Computed values

Ti2Rh (I4/mmm), Na substituting for Rh, 1 in 9 by HSE06 → ΔE_sub 4.90 eV
Co2 Ge4 Ni2 Ti3 Zr1 (Pm) by PBEsol → volume 13.9 Å³ per atom
TaVMoC2 (R3m), (11-20) surface, 9.1 Å film by MACE-MPA-0 (machine-learned potential) → surface energy 2.83 J/m^2
stannite-type Cu2CdSiTe4 by HSE06 → calculated max. energy gap near E_F 1.277 eV, calculated energy gap between occupied and unoccupied states 1.277 eV
(10-10)-oriented As1 Hf2 Ni1 P1 surface (P63/mmc), 9.8 Å film by PBEsol → surface energy 2.07 J/m^2
ZrTe3 (zirconium tritelluride) (P21/m), substitutional hafnium impurity at the zirconium site, 1 in 8 by optB86b-vdW (remark: doubtful: it includes the strain energy of another functional's geometry) → ΔE_sub 0.37 eV
Ga2 Ge1 O6 Zn1 (P-3m1), neutral germanium on the gallium site, 40-atom cell, from the pure elements by HSE06 (remark: doubtful: it includes the strain energy of another functional's geometry) → formation enthalpy 2.05 eV
Ir4 Nb1 Si3 Y2 (P-4m2), substitutional arsenic impurity at the silicon site (5-fold site), 1 in 12 by optB88-vdW → near-Fermi-level density of states (DOS, window half-width ≈ 0.4 eV) 0.569 states/eV per atom
Cs1 F6 Ga1 Sn1 (P1), neutral fluorine vacancy defect (site 4 of 6), 27-atom cell, from the pure elements by PBEsol → formation enthalpy 5.17 eV
Al1 N1 O1 Zn1 (Pca21) by N12-SX → calculated energy band gap 3.93 eV
Al2 Ba1 Pt1 (Cmcm) by HSE06 → near-Fermi-level density of states (DOS, window half-width ≈ 0.2 eV) 0.448 states/eV per atom
C7 Hf5 Zr2 (I4/mmm) by rev-vdW-DF2 (remark: doubtful: it includes the strain energy of another functional's geometry) → formation enthalpy -1.10 eV per atom